Simulation summary

| crystal | space group | case | method | result | experiment |
|---|---|---|---|---|---|
| Ga7As6P | I-4m2 | - | r2SCAN meta-GGA | mass per unit volume 5.135 g/cm^3; average nearest-neighbour interatomic distance 2.436 angstrom; a-axis lattice constant 3.988 angstrom; c 39.39 angstrom; P-site bond length averaged over the 4 nearest neighbours 2.394 angstrom | - |
| Ca2V2O7 | C2/m | - | r2SCAN meta-GGA | mass per unit volume 3.019 g/cm^3; average nearest-neighbour interatomic distance 1.815 angstrom; a-axis lattice constant 7.222 angstrom; b 9.258 angstrom; c 4.951 angstrom; angle β between the conventional lattice vectors a and c 102.3 degrees | - |
| TiSi | Cmcm | - | r2SCAN meta-GGA | mass per unit volume 4.274 g/cm^3; average nearest-neighbour interatomic distance 2.464 angstrom; avg. distance from Ti to its 7 NNs 2.624 angstrom | TiSi (orthorhombic, Pnma): density = 4.34 g/cm³ (printed as specific gravity) |
| Sb4Al4NAs7 | R3m | - | r2SCAN meta-GGA | mass per unit volume 4.571 g/cm^3; average nearest-neighbour interatomic distance 2.449 angstrom; a-axis lattice constant 3.998 angstrom; c 89.22 angstrom; Sb-site bond length averaged over the 4 nearest neighbours 2.752 angstrom | - |
| W2GaCuO6 | R3 | - | r2SCAN meta-GGA | mass per unit volume 9.498 g/cm^3; average nearest-neighbour interatomic distance 1.963 angstrom; a-axis lattice constant 4.849 angstrom; c 15.38 angstrom; W-site bond length averaged over the 6 nearest neighbours 2.054 angstrom | - |
| L12 CrNi3 | Pm-3m | +1% uniaxial strain along [001] | r2SCAN meta-GGA | mass per unit volume 8.604 g/cm^3; average nearest-neighbour interatomic distance 2.485 angstrom; minimum distance from Cr to its nearest neighbors 2.485 angstrom; first-shell Cr bond distance (max.) 2.502 angstrom; ⟨ε⊥⟩ -0.373 % | - |
| BeSeO4 | I-4 | - | HSE06 hybrid DFT | mass per unit volume 3.160 g/cm^3; average nearest-neighbour interatomic distance 1.626 angstrom; a-axis lattice constant 4.731 angstrom; c 7.138 angstrom; Be-site bond length averaged over the 4 nearest neighbours 1.625 angstrom | - |
| HfSi2C3 | Pmm2 | - | HSE06 hybrid DFT | mass per unit volume 6.228 g/cm^3; average nearest-neighbour interatomic distance 1.940 angstrom; a-axis lattice constant 3.211 angstrom; b 9.750 angstrom; c 4.611 angstrom; Hf-site bond length averaged over the 4 nearest neighbours 2.120 angstrom | - |
| Au2Ag2CaSrSi4 | C222 | - | r2SCAN meta-GGA | mass per unit volume 7.266 g/cm^3; average nearest-neighbour interatomic distance 2.618 angstrom; a-axis lattice constant 6.153 angstrom; b 10.32 angstrom; c 6.118 angstrom; Au-site bond length averaged over the 4 nearest neighbours 2.591 angstrom | - |
| CuMgBa2 | R3m | - | r2SCAN meta-GGA | mass per unit volume 3.561 g/cm^3; average nearest-neighbour interatomic distance 3.147 angstrom; a-axis lattice constant 4.742 angstrom; c 26.03 angstrom; Cu-site bond length averaged over the 3 nearest neighbours 2.738 angstrom | - |
| lead tetrafluoride | I41/amd | - | r2SCAN meta-GGA | mass per unit volume 7.112 g/cm^3; average nearest-neighbour interatomic distance 2.091 angstrom; a-axis lattice constant 6.635 angstrom; c 6.007 angstrom; Pb-site bond length averaged over the 6 nearest neighbours 2.160 angstrom | PbF4 (I4/mmm): density = 6.7 g/cm³ (293 K) |
| Pt4Nb | I4/m | - | r2SCAN meta-GGA | mass per unit volume 18.58 g/cm^3; average nearest-neighbour interatomic distance 2.776 angstrom; a-axis lattice constant 6.304 angstrom; c 3.929 angstrom; Nb-site bond length averaged over the 12 nearest neighbours 2.798 angstrom | - |
| CoRuTa6 | Pm-3 | - | r2SCAN meta-GGA | mass per unit volume 15.64 g/cm^3; average nearest-neighbour interatomic distance 2.620 angstrom; a-axis lattice constant 5.095 angstrom; Ta-site bond length averaged over the 14 nearest neighbours 2.961 angstrom | - |
| Y2LaF3At6 | Cm | - | r2SCAN+D3(BJ) | mass per unit volume 7.325 g/cm^3; average nearest-neighbour interatomic distance 2.810 angstrom; a-axis lattice constant 7.254 angstrom; b 12.56 angstrom; c 8.478 angstrom; angle β between the conventional lattice vectors a and c 106.6 degrees | - |
| rubidium monoxide | P42/mnm | - | DFT (PBEsol) | mass per unit volume 3.473 g/cm^3; average nearest-neighbour interatomic distance 2.760 angstrom; a-axis lattice constant 6.425 angstrom; c 4.330 angstrom; Rb-site bond length averaged over the 3 nearest neighbours 2.784 angstrom | Rb2O (Fm-3m): density = 4 g/cm³ |
| BeMgCsF5 | P1 | - | HSE06 hybrid DFT | mass per unit volume 2.822 g/cm^3; average nearest-neighbour interatomic distance 1.798 angstrom; a-axis lattice constant 5.006 angstrom; b 5.008 angstrom; c 7.035 angstrom; mean distance between the F site and its first-shell neighbors 1.603 angstrom | - |